We ran DFT (r2SCAN) on interstitial oxygen (O_{i}) diffusion in HfB2 in P6/mmm (O in 2-fold B coordination at the rate-determining saddle point for three-dimensional diffusion) and found that its Bader charge of O is -1.60 e and its Bader volume of O is 8.2 Å³.
We ran r²SCAN+rVV10 on the sulfur-vacancy–hydrogen complex near the interface of amorphous-HfO2-capped monolayer MoS2 (defect depth 1.5 Å from interface 1, host monolayer MoS2) (remark: one site in one model; one charge is only metastable; the passivant doesn't stay bonded at the defect; its depth differs with its charge; the same calculation in HSE06 missed its lab check) and found that its transition level above valence band of monolayer MoS2 (-1/-2) is 2.29 eV.
When a C atom (bonded to 3 H and N) of intact adsorbed MeNH2 on (111) surface of iridium with 25% of its fcc hollows occupied by oxygen in a 2×2 superstructure (adsorbed at a surface density of 0.98 × 10¹⁴ per cm²) is calculated with PBEsol ΔSCF on r²SCAN+rVV10 geometries (remark: its lab check passed, but had no case like this), the core-level C 1s binding energy (from the Fermi level, calibrated to one measured line) is 285.46 eV.
We ran HSE06 on r²SCAN geometries on an In atom (bonded to 5 O and 1 H; to 6 O without the defect; 2.27 Å from the defect) at an O vacancy holding one H (charge -1; as H on metal; the missing O was bonded to 2 In and 2 Ga; nearest metals Ga at 1.8 Å, In at 2.4 Å, Ga at 2.5 Å, In at 3.1 Å and In at 3.3 Å) in amorphous 2:3:1 indium-gallium-zinc oxide (remark: such values missed their lab check, which had only other elements; a learned potential made the glass; it may ionize in a larger cell; metals trap two of the electrons, and in HSE06 such forms are almost never as stable as charge +1) and found that its quadrupole coupling C_Q of ¹¹⁵In is 132 MHz.
We ran rev-vdW-DF2 on chd adsorbed on Mo(110) precovered with 3.6 PF3 per nm² (1.12 nm² cell, chd: 1,3-cyclohexadiene) and found that its net Bader charge on the adsorbate is -0.75 e, its work function change on adsorption is -0.33 eV and its highest harmonic wavenumber of the adsorbate is 3076 cm-1.
When W transport along the (11-21)/[1-100] symmetric tilt grain boundary in hexagonal close-packed Ru is calculated with DFT (PBEsol) (remark: the same calculation in r2SCAN missed its lab check), the migration barrier of the pair of substitutional W and a vacancy on Ru sites (along [1-100]) is 1.56 eV and the migration barrier of the pair of substitutional W and a vacancy on Ru sites (along [11-2-6]) is 1.56 eV.
We ran r²SCAN+rVV10 on Co_5 on α-cristobalite SiO2(101) with 4.9 Cl/nm² (adsorption only, no surface reaction) (remark: this method missed its lab check; rests on an intact structure that is metastable against reacting with the surface; the flat form may be barely stable, or a saddle; the heaped form may be barely stable, or a saddle) and found that its energy of the heaped or upright form less the flat-lying form is -0.85 eV.
We ran r²SCAN+rVV10 on a neutral Pb atom on Ge's site in unpassivated Ge(111)-2×2 surface with germanium adatoms (1.66 nm² surface cell) (remark: this method missed its lab check) and found that its segregation energy from the sixth atomic layer to an adatom's place (negative if favourable) is -1.36 eV, its segregation energy from the sixth atomic layer to the top atomic layer (a site that bears an adatom) (negative if favourable) is -0.66 eV, its segregation energy from the sixth atomic layer to the top atomic layer (a threefold site) (negative if favourable) is -0.88 eV, its segregation energy from the sixth atomic layer to the second atomic layer (negative if favourable) is -0.47 eV and its segregation energy from the sixth atomic layer to the third atomic layer (negative if favourable) is -0.23 eV.
When a platinum atom occupying an aluminum lattice site (PtAl) in ordered In0.5Al0.5P in P-4m2 is calculated with DFT (r2SCAN) (remark: this charge state isn't settled), the distance from the Pt atom to its nearest neighbour, P (charge +1) is 2.31 Å, the displacement of the Pt atom from the lattice site (charge +1) is 0.21 Å, the distance from the Pt atom to its nearest neighbour, P (charge -1) is 2.36 Å and the displacement of the Pt atom from the lattice site (charge -1) is 0.01 Å.
When the reaction N-SiHCl2* + NH2 → N-SiHCl(NH2)* + Cl (ligand's substitution by a radical; following N-H* + SiHCl3 → N-SiHCl2* + HCl; the grafted Si is bonded to one NH of the surface) on β-Si3N4(0001) with 6.0 NH2 and 6.0 NH per nm² (1.50 nm² cell) is calculated with RPBE//r²SCAN+rVV10 (remark: not checked against measurements; a barrierless path may exist; a higher saddle may lie on the way; a lower path may exist; an electron probably moves on adsorption; the surface has already gained unpaired spins), the activation barrier (from the adsorbed state) is 0.99 eV.
When a barium–tungsten defect pair (BaHf–WHf) in monoclinic HfO2 (Q = -2, S = 1, ~C1) is calculated with r²SCAN on HSE06 geometries, the net spin on all the Ba atoms is 0.00 electrons, the net spin on all the Hf atoms is 0.10 electrons, the net spin on all the O atoms is 0.47 electrons and the net spin on all the W atoms is 1.42 electrons.
We ran DFT (r2SCAN) on a zirconium–fluorine defect pair (Zr_{In}–F_{i}) in bixbyite In2O3 in Ia-3 (charge-state-specific ground-state geometry) (remark: not checked against measurements) and found that its lowest principal value of the elastic dipole (positive if it expands the crystal) (charge 0) is 2.7 eV, its middle principal value of the elastic dipole (positive if it expands the crystal) (charge 0) is 6.6 eV and its highest principal value of the elastic dipole (positive if it expands the crystal) (charge 0) is 7.1 eV.
When WCl5 adsorbed on fluorinated bixbyite Y2O3(111) with 3.1 bridging F per nm² (molecular adsorption, coverage 0.52 nm⁻²) is calculated with ωB97M-V//r²SCAN+rVV10 (remark: not checked against measurements), the adsorption energy (negative if bound) is -3.67 eV.
We ran hybrid DFT (HSE06) on a zinc–nickel defect pair (Zn_{Si}–Ni_{i}) in Si (charge -1, spin 1/2, about Cs symmetry, nucleus: Ni with 5 Si at 2.30 to 2.34 Å and 1 Zn at 2.38 Å, part of the defect and with the most spin) (remark: transition-metal guests' couplings missed their lab check; much of the isotropic part may be the PAW potential's error; the orbital term is left out, and may be large) and found that its isotropic ⁶¹Ni hyperfine coupling a is 53.9 MHz.
We ran HSE06-D3//r²SCAN+rVV10 on EtOH adsorbed on fluorinated α-Al2O3(0001), with 5.1 terminal F and 5.1 bridging F per nm² (molecular adsorption, coverage 0.73 nm⁻²) (remark: not checked against measurements; a bond of the surface opens) and found that its adsorption energy (negative if bound) is -1.60 eV.
When the aqueous cleavage of the Si-N bond of Si(SiH3)3-NHSiH3 (a cluster model of silicon-rich nitride) by F⁻ (3 added explicit waters, c(etchant) = 1 mol/L, along the associative path) is calculated with ωB97M-V/SMD//B3LYP-D4 (remark: this method missed its lab check), the electronic energy of the reactant complex relative to the separated reactants is -31.3 kJ/mol, the electronic energy of the first transition state relative to the separated reactants (Si-F forms) is -20.2 kJ/mol, the electronic energy of the first intermediate relative to the separated reactants (adduct) is -37.1 kJ/mol, the electronic energy of the second transition state relative to the separated reactants (H transfer) is 10.9 kJ/mol and the electronic energy of the second intermediate relative to the separated reactants (adduct) is 4.3 kJ/mol.
We ran DFT (r2SCAN) on a Ga atom (with a share of the trapped electrons; neighbours O at 1.84, 1.91 and 1.97 Å; nearest metal Ga at 2.43 Å; 1.39 Å from the defect) at an O vacancy with one H 2.9 Å away (charge -1; as H on metal; the missing O was bonded to 4 Ga; the metals nearest to the vacant site are Ga at 1.4 Å, Ga at 1.5 Å, Ga at 2.4 Å, Ga at 3.5 Å and Ga at 3.8 Å) in amorphous ternary oxide containing indium and gallium in a mole ratio of 1 to 5 (remark: a learned potential made the glass; metals trap two of the electrons, and in HSE06 such forms are almost never as stable as charge +1) and found that its gain of s electrons in the atom's sphere (relative to the same atom without the defect) is 0.08.
When Tc on Zn's site in wurtzite ZnO in P63mc (charge +3, spin 1, about C3v symmetry, nucleus: O with 1 Tc at 1.98 Å and 3 Zn at 2.09 Å, 1.98 Å from the atom with the most spin) is calculated with r²SCAN on HSE06 geometries, the quadrupole coupling eQVzz/h of ¹⁷O is -2.36 MHz and the net spin on the atom (in its Voronoi cell) is 0.117 electrons.
We ran a mean-field microkinetic model on optB88-vdW//rev-vdW-DF2 (worse than guessing on published processes) on thermal ALD of CoSi2 on Co/Si-terminated CoSi2(110) from Co(iPr-amd)2, then SiH2Cl2 (doses: 10 Pa for 2 s then 100 Pa for 10 s, with 5 s purges, iPr-amd: N,N'-diisopropylacetamidinate) (remark: this model missed its lab check; the precursor already loosens a ligand as it lands; the model has no sink for the precursor's carbon, so any that stays limits growth; some by-products' volatility is assumed; no growth of CoSi2, with solid C favoured; that may be false, as this functional puts deposition too far uphill) and found that its net Co growth per cycle (200 °C) is 0.00 atoms/nm², its net Si growth per cycle (200 °C) is 0.00 atoms/nm², its net Co growth per cycle (300 °C) is 0.00 atoms/nm² and its net Si growth per cycle (300 °C) is 0.00 atoms/nm².
When a free-standing (001) slab of tetragonal (P42/nmc) ZrO2 with 6 cation layers (HCl adsorbed on both surfaces at 2 per 26 Å² each, indexed to lattice parameters 3.6, 3.6 and 5.2 Å) is calculated with r²SCAN+rVV10 (remark: not checked against measurements; the bare film is only metastable; sensitive to the arrangement of H), the change in ionisation energy from the bare film (from the bulk band edge, mean of both faces) is 1.10 eV.
When CCC adsorbed on the Al/Cu-terminated (001) surface of η2-CuAl, indexed with b < c < a is calculated with RPBE//rev-vdW-DF2 (remark: the same calculation in rev-vdW-DF2 missed its lab check), the formation energy (against CH4(g) and H2(g)) is 7.35 eV.
When a nitrogen atom occupying an oxygen lattice site (NO) in ordered Hf0.5Zr0.5O2 in Pc (O site, 2 Hf + 1 Zr neighbours at a mean 2.11 Å, net moment 0 μB at charge +1 and 1 μB at charge 0) is calculated with hybrid DFT (HSE06) (remark: a lower electronic state was found; one charge is never the lowest (negative U); one vibration describes it poorly; the host also self-traps holes; such barriers missed their lab check, and real ones can be far lower), the classical capture barrier from the configuration-coordinate curves (hole capture at charge 0) is 0.05 eV.
When an O atom (bonded to 4 Zn; 2.99 Å from the defect) at an O vacancy holding two H (charge +2; as one H on metal and a hydroxyl; the missing O was bonded to 4 Zn; nearest metals Zn at 1.9 Å, Zn at 2.0 Å, Zn at 2.4 Å, Zn at 2.7 Å and Zn at 3.5 Å) in amorphous ternary oxide containing gallium and zinc in a mole ratio of 1 to 5 is calculated with LAK on r²SCAN geometries (remark: such values missed their lab check; a learned potential made the glass), the quadrupole coupling C_Q of ¹⁷O is -1.90 MHz.
We ran harmonic transition-state theory on RPBE//rev-vdW-DF2 on the reaction HCOOH* + Cl* → HCOO* + HCl* on the Rh(100) surface (remark: freeing the products takes more than this barrier; probably too high; no saddle, and the path may rise further; a reactant or product has no intact minimum) and found that its log10 of the forward rate constant in s⁻¹ (200 °C, per site at unit coverages) is 4.2, its log10 of the forward rate constant in s⁻¹ (300 °C, per site at unit coverages) is 5.9 and its log10 of the forward rate constant in s⁻¹ (400 °C, per site at unit coverages) is 7.1.